At the ωB97X-D3(BJ) level, the gas-phase oxidative addition Pt(acac)2 + SiH4 → PtH(SiH3)(acac)2 (acac: acetylacetonate) shows a Si–H distance in the product (broken bond) of 2.56 Å, a Mayer bond order between the formerly bonded Si and H atoms in the product of 0.09, a newly formed Pt–Si bond distance in the product of 2.30 Å, a Mayer bond order (MBO) of the newly formed Pt–Si bond in the product of 1.01, a newly formed Pt–H bond distance in the product of 1.54 Å and a Mayer bond order (MBO) of the newly formed Pt–H bond in the product of 0.87.
According to B3LYP-D4/C-PCM, the third transition state in the aqueous cleavage of the Si-H bond of Si(SiH3)(SnH3)(OH)-H (a cluster model of SiGeSn) by OH⁻ (3 further explicit waters, etchant at 1 mol/L, associative path; at this point: H transfer) has a Si(central)–H(leaving) bond length of 3.342 Å and a magnitude of the imaginary frequency ν‡ of 1059 cm^-1.